Computed values

At the r2SCAN+rVV10 level, SbAsSe₄ in C2/m shows a net magnetic moment of 0.00 μB/atom.